DFT results

Task: estimate the HSEsol result for orthorhombic ZnBaS₂ (Cmc2₁, no. 36).
Answer: computed smallest valence-to-conduction band separation at the same k-point 2.96 eV, ρ 4.60 g/cm3 and decomposition energy (negative if stable) 34 meV/atom